- a-Si3N4 surface bearing 4.3 NH2 groups and 4.3 NH groups per nm², reaction N-H* + MoO2Cl2 → N-MoO2Cl* + HCl at a full inhibitor layer of CF3C2H4SH (bound by CF3C2H4SH + NH2* → C3H4SF3* + NH3; 3.4 per nm²), less one molecule per cell,, cell footprint 1.16 nm²: r2SCAN+rVV10 (remark: one patch of a glass that a learned potential made; the reference layer relaxed to a lower form; the slab has a lower form) atoms-in-molecules (AIM) charge of the reacting H atom at the transition state 0.43 e, atoms-in-molecules (AIM) charge of the reacting Mo atom at the transition state 2.54 e, atoms-in-molecules (AIM) charge of the reacting Cl atom at the transition state -0.61 e
- methylated amorphous SiO2 (a model of SiOCH), with 2.8 Si-CH3 and 1.4 OH per nm², reaction O-H* + APTES → O-Si(OEt)2(C3H8N)* + EtOH (APTES = (3-aminopropyl)triethoxysilane), 1.45 nm² cell: r2SCAN+rVV10 (remark: one patch of a glass that a learned potential made; the slab may have a lower form) atoms-in-molecules (AIM) charge of the reacting H atom at the transition state 0.64 e, atoms-in-molecules (AIM) charge of the reacting Si atom at the transition state 3.20 e